| compound | system | method | remark | result |
|---|---|---|---|---|
| regular Si–O bond, near-interface, SiO2 on 4H-SiC polar faces, model #3 | 0.2 Å into the amorphous SiO2 from interface 1, the Si face, (0001), of 4H-SiC against SiO2, total charge 0, reaction: Si-O + H2 → Si-H + H-O | r²SCAN | one path at one site in one model; not checked against measurements | formation energy of the initial state from the neutral site and gas-phase H2 0.05 eV; energy of the transition state with respect to the neutral site plus free H2 2.12 eV; energy of the final state with respect to the neutral site plus free H2 0.26 eV |
| an O vacancy near the interface of La-doped HfO2/SiO2 on Si(001) | 0.3 Å into the amorphous SiO2 from interface 3, the second interface of SiO2 with HfO2, total charge 0, reaction: the O vacancy + H2 → 2 H on its cations | HISS | one path at one site in one model; not checked against measurements | formation energy of the initial state from the neutral site and gas-phase H2 0.08 eV; energy of the transition state with respect to the neutral site plus free H2 0.28 eV; energy of the final state with respect to the neutral site plus free H2 -1.30 eV |
| regular Hf–O bond near the HfO2/Ge(001) interface | 1.8 Å into the amorphous HfO2 from interface 1, the upper (001) face of Ge against HfO2, total charge 0, reaction: Hf-O + H2 → Hf-H + H-O | r²SCAN | one path at one site in one model; an end point may not be fully relaxed; not checked against measurements | formation energy of the initial state from the neutral site and gas-phase H2 0.27 eV; energy of the final state with respect to the neutral site plus free H2 1.31 eV |
| regular Hf-O bond near the interface of HfO2 on GaAs(110) | 1.8 Å into the amorphous HfO2 from interface 1, the upper (110) face of GaAs against HfO2, total charge 0, reaction: Hf-O + H2 → Hf-H + H-O | HISS | one path at one site in one model; the reactants have a lower arrangement; not checked against measurements | formation energy of the initial state from the neutral site and gas-phase H2 0.55 eV |